TiO2 (α-PbO2 prototype, 16 f.u.) with 1 Zn-for-Ti and 1 W-for-Ti substitutions, lowest-energy configuration found, zero stress, space group P1 by r2SCAN+rVV10 (remark: not checked against measurements; the α-PbO2-type cell's phonons weren't tested) -> shortest lattice parameter 4.547 angstrom, length of the second-longest cell vector 4.904 angstrom, length of the longest unit-cell vector 5.525 angstrom, volume per formula unit 30.80 Å3, largest displacement magnitude u_max from ideal positions 0.13 angstrom
α-PbO2-type TiO2 with 1 Y for Ti and 1 P for Ti in 16 formula units, lowest arrangement found, stress-free, space group P1 by r2SCAN+rVV10 (remark: not checked against measurements; the α-PbO2-type cell is partly reconstructed; the α-PbO2-type cell's phonons weren't tested) -> shortest lattice parameter 4.570 angstrom, length of the second-longest cell vector 4.887 angstrom, length of the longest unit-cell vector 5.563 angstrom, volume per formula unit 31.06 Å3, largest displacement magnitude u_max from ideal positions 0.75 angstrom
TiO2 (α-PbO2 prototype, 16 f.u.) with 3 V-for-Ti and 1 Li-for-Ti substitutions, lowest-energy configuration found, zero stress, space group P1 by r2SCAN+rVV10 (remark: not checked against measurements; the α-PbO2-type cell's phonons weren't tested) -> shortest lattice parameter 4.509 angstrom, length of the second-longest cell vector 4.873 angstrom, length of the longest unit-cell vector 5.506 angstrom, volume per formula unit 30.25 Å3, largest displacement magnitude u_max from ideal positions 0.21 angstrom